Calculated properties

[PBEsol+D3(BJ)] InAlAs2 [Cm, No. 8]: orientationally averaged effective hole mass (harmonic average) = 0.126 m0
[PBEsol] YLuSi2O7 [C2, No. 5]: orientationally averaged effective hole mass (harmonic average) = 2.574 m0
[PBE] YLuV2O8 [I-4m2, No. 119]: orientationally averaged effective hole mass (harmonic average) = 4.243 m0, Hill shear modulus = 51.43 GPa, Young's modulus (Voigt–Reuss–Hill average) = 136.6 GPa, elastic constant C11 = 236.3 GPa, elastic constant C12 = 49.11 GPa
[LDA] Al4SiO8 [C2/m, No. 12]: orientationally averaged effective hole mass (harmonic average) = 7.369 m0
[LDA] B2CSe [R3m, No. 160]: orientationally averaged effective hole mass (harmonic average) = 0.362 m0
[PBEsol] InGa2AlO6 [Cm, No. 8] (remark: doubtful): orientationally averaged effective hole mass (harmonic average) = 3.760 m0
[LAK] cubic perovskite BaTiO3: orientationally averaged effective hole mass (harmonic average) = 1.217 m0
[PBE+D3(BJ)] HfZrS4 [P2/m, No. 10], freestanding sheet, 1 monolayer: orientationally averaged effective hole mass (harmonic average) = 0.254 m0
[PBE+D3(BJ)] Ga4TeSSe2 [P3m1, No. 156]: orientationally averaged effective hole mass (harmonic average) = 0.463 m0, Hill shear modulus = 19.52 GPa, Young's modulus (Voigt–Reuss–Hill average) = 48.28 GPa, ω_max(Γ) of the simulation cell = 308.5 cm^-1, enthalpy of mixing ΔH_mix from the P-6m2 end members Ga2TeSe and Ga2SSe = 18.49 meV per atom, Voigt-Reuss-Hill Poisson ratio ν_VRH = 0.236
[r2SCAN+rVV10] B6C3Se2S, freestanding sheet: orientationally averaged effective hole mass (harmonic average) = 0.307 m0
[LAK] SnSiO4 [P21, No. 4] (remark: doubtful): orientationally averaged effective hole mass (harmonic average) = 4.870 m0
[PBE+D3(BJ)] WMoO4 [Cm, No. 8]: orientationally averaged effective hole mass (harmonic average) = 0.483 m0, Hill shear modulus = 58.92 GPa, Young's modulus (Voigt–Reuss–Hill average) = 148.9 GPa, Voigt-Reuss-Hill Poisson ratio ν_VRH = 0.263
[r2SCAN] Cd3HgSe3S [Pm, No. 6]: orientationally averaged effective hole mass (harmonic average) = 0.181 m0
[optB88-vdW] ZrSnS4 [Imma, No. 74]: orientationally averaged effective hole mass (harmonic average) = 0.651 m0
[r2SCAN+rVV10] Bi3AsSb4Se6Te6 [Pm, No. 6]: orientationally averaged effective hole mass (harmonic average) = 0.374 m0
[rev-vdW-DF2] W3S4Se2 [Cm], sheet, 2 layers: orientationally averaged effective hole mass (harmonic average) = 1.251 m0
[r2SCAN] BaPbSO5 [Cm, No. 8]: orientationally averaged effective hole mass (harmonic average) = 2.216 m0
[PBE] Al5P3Sb2 [Cm]: orientationally averaged effective hole mass (harmonic average) = 0.310 m0
[SCAN] Al5P2As3 [I-4m2, No. 119]: orientationally averaged effective hole mass (harmonic average) = 0.300 m0
[LDA] TaReS4 [Pm]: orientationally averaged effective hole mass (harmonic average) = 0.678 m0
[PBEsol] Ba2SrCaTi4O12 [I4/mmm, No. 139] (remark: doubtful): orientationally averaged effective hole mass (harmonic average) = 1.105 m0
[PBE] SrCa2F6 [Immm, No. 71] (remark: doubtful): orientationally averaged effective hole mass (harmonic average) = 2.189 m0
[RPBE] Ba2TiSnO6 [Fm-3m, No. 225] (remark: doubtful): orientationally averaged effective hole mass (harmonic average) = 1.126 m0
[PW91] Cs2PdHgI5Cl [Fmm2] (remark: doubtful): orientationally averaged effective hole mass (harmonic average) = 1.110 m0